First-principles data

## ordered Hg₀.₂₅Zn₀.₇₅S₀.₂₅Te₀.₇₅ in P3m1, trigonal, neutral V_Zn center (next to 3 S and 1 Te), 32-atom cell, from the pure elements
PET-OMat-S (machine-learned potential) results
ΔE_f: 1.6 eV

## Li₃IrO₄ in P1̄, triclinic, neutral V_O center (next to 2 Ir and 4 Li), 32-atom cell, from the pure elements
PBEsol results
ΔE_f: 3.1 eV

## Ag₂ZnSiTe₄ in I4̄2m, tetragonal, neutral V_Ag center, 32-atom cell, from the pure elements
r2SCAN results
ΔE_f: 0.3 eV

## V₆RuPd in Pm3̄, cubic, neutral v_Pd center, 32-atom cell, from the pure elements
PBEsol results
ΔE_f: 4.1 eV

## YbZn₁₁ in I4₁/amd, tetragonal, neutral Yb_Zn center (site 1 of 3), 24-atom cell, Yb-rich
PBEsol results
ΔE_f: 0.0 eV

## ordered Rb₀.₅K₁.₅AuP in Pm, monoclinic, neutral V_Rb center, 32-atom cell, from the pure elements
r2SCAN results
ΔE_f: 1.3 eV

## Sc₂Zr₂Ag in I4/mmm, tetragonal, neutral V_Ag center, 25-atom cell, from the pure elements
r2SCAN+D3(BJ)-ATM results
ΔE_f: 1.4 eV

## PdF₅ in C2/c, monoclinic, neutral Fᵢ center, 36-atom cell, Pd-rich
r2SCAN+D3(BJ) results
ΔE_f: 1.9 eV

## Ti2WMoTe8 in P-6m2, neutral Te-on-W antisite, 48-atom cell, from the pure elements
rVV10 results
ΔE_f: 2.2 eV

## La₆PtSe₃S₂ in P1̄, triclinic, neutral Pt_S center, 36-atom cell, from the pure elements
r2SCAN+SOC results
remark: doubtful: it includes the strain energy of another functional's geometry
ΔE_f: 2.8 eV

## Mg₂ZrPt₉ in P4/mmm, tetragonal, neutral V_Mg center, 24-atom cell, from the pure elements
MACE-MPA-0 (machine-learned potential) results
ΔE_f: 3.2 eV

## GeSi6C in Pmm2, neutral C vacancy, 32-atom cell, from the pure elements
r2SCAN results
ΔE_f: 0.8 eV

## La₄GeAsS₂ in P2/m, monoclinic, neutral Ge_S center (site 1 of 2), 32-atom cell, from the pure elements
r2SCAN results
ΔE_f: 3.3 eV

## Nb2WTiC4 in R3m, neutral Ti-on-W antisite, 32-atom cell, from the pure elements
PBEsol results
ΔE_f: -2.4 eV

## W₄Mo₃ in C2/m, monoclinic, neutral V_W center (site 1 of 2), 28-atom cell, Mo-rich
PET-OMat-S (machine-learned potential) results
ΔE_f: 3.2 eV

## Ta₈W in I4/mmm, tetragonal, neutral V_Ta center (8-fold site), 27-atom cell, W-rich
PET-MAD-S 1.6 (machine-learned potential) results
ΔE_f: 2.6 eV

## BaRhPtIn₂ in P4/nmm, tetragonal, neutral V_Ba center, 30-atom cell, from the pure elements
PBEsol results
ΔE_f: 3.7 eV

## MgRuO₄ in Pnc2, orthorhombic, neutral Ru_Mg center, 24-atom cell, from the pure elements
PBEsol results
ΔE_f: 2.0 eV

## Ca₂IrCuN in P4/mmm, tetragonal, neutral V_N center, 30-atom cell, from the pure elements
r2SCAN results
ΔE_f: 3.1 eV

## Ge₃Sb₂Se₃Te₃ in P1, triclinic, neutral Oᵢ center, 33-atom cell, from the pure elements
optB86b-vdW results
remark: doubtful: it includes the strain energy of another functional's geometry
ΔE_f: -1.0 eV

## CaLaPt₄ in F4̄3m, cubic, neutral V_Ca center, 24-atom cell, from the pure elements
r2SCAN+SOC results
ΔE_f: 1.7 eV

## Ru₃Rh₂CoAl₆ in Immm, orthorhombic, neutral Co_Ru center (site 2 of 2), 24-atom cell, from the pure elements
r2SCAN+rVV10 results
ΔE_f: 0.5 eV

## Ga3AlN3P in P3m1, neutral Al-on-Ga antisite (site 2 of 6), 48-atom cell, from the pure elements
HSE06 results
remark: doubtful: it includes the strain energy of another functional's geometry
ΔE_f: -0.9 eV

## Mn6BGe2 in P31m, neutral Ge vacancy, 27-atom cell, from the pure elements
LDA results
remark: doubtful: it includes the strain energy of another functional's geometry
ΔE_f: 3.7 eV